* added nitrogen atom in amorphous Mo2C, one supercell, lowest-energy site, Mo at 1.98, 2.00, 2.10, 2.11 and 2.20 Å: r²SCAN (remark: a learned potential made the glass) vibrational frequency of N in the fixed host (lowest of three modes) 525 cm⁻¹, vibrational frequency of N in the fixed host (middle of three modes) 566 cm⁻¹, vibrational frequency of N in the fixed host (highest of three modes) 686 cm⁻¹
* subsurface N_i at the Si-terminated MnP-type RhSi(011) surface, b < a < c setting, least strongly bound N of an adlayer of 5.1 nm⁻² (4/cell), others kept on the surface, lowest-energy site at 2.15 to 4.3 Å depth: rev-vdW-DF2 vibrational frequency of N in the fixed host (lowest of three modes) 326 cm⁻¹, vibrational frequency of N in the fixed host (middle of three modes) 482 cm⁻¹, vibrational frequency of N in the fixed host (highest of three modes) 696 cm⁻¹
* N penetration TS at Ti5Si3(0001) (Si/Ti-terminated), 10.4 at./nm² of adsorbed N (5 per simulation cell), path linking the weakest-bound atom's most stable surface and subsurface (to 2.15 Å depth) sites, others as surface spectators: rev-vdW-DF2 (remark: the highest saddle may be that of a move along the surface; rough, as the saddle is mainly a motion of other atoms) vibrational frequency of N in the fixed host (lower of two modes across the path) 509 cm⁻¹, vibrational frequency of N in the fixed host (higher of two modes across the path) 815 cm⁻¹
* interstitial nitrogen beneath the stepped Rh(211) surface, weakest-bound of 7 N_ads per cell (9.9 nm⁻²) taken to its lowest-energy N_sub site ≤ 2.15 Å deep, the rest remaining N_ads: rev-vdW-DF2 (remark: a whole plane shifted sideways, so it may depend on the slab's size) vibrational frequency of N in the fixed host (lowest of three modes) 504 cm⁻¹, vibrational frequency of N in the fixed host (middle of three modes) 515 cm⁻¹, vibrational frequency of N in the fixed host (highest of three modes) 660 cm⁻¹